DFT-r2SCAN gives fluorine solute at the Σ5 (310)[001] coincidence-site-lattice symmetric tilt boundary in bcc tantalum (site of lowest segregation energy, one solute atom per 1.04 nm²) a solute-to-nearest-Ta distance for the F solute of 2.12 Å, a Bader charge of the fluorine solute of -0.87 e and a Voronoi cell volume of the F solute of 14.3 Å3.